Computed values

| Crystal | Symmetry | Method | Incompressibility [GPa] |
|---|---|---|---|
| Sr4Ir2Zn3 intermetallic | C2/m, monoclinic | r2SCAN | 36 |
| Hf4FeRu3 intermetallic | Pmmm, orthorhombic | r2SCAN | 195 |